Simulation summary

## Si3As4 (space group P-43m), anion: As
r2SCAN results
energy of hydrolysis to AsH3: -1.49 eV per H₂O

## AsNi2 (space group Cmc21), anion: As
r2SCAN results
energy of hydrolysis to AsH3: 0.48 eV per H₂O

## Sr3Ga2As4 (space group C2/c), anion: As
r²SCAN+rVV10 results
energy of hydrolysis to AsH3: -0.79 eV per H₂O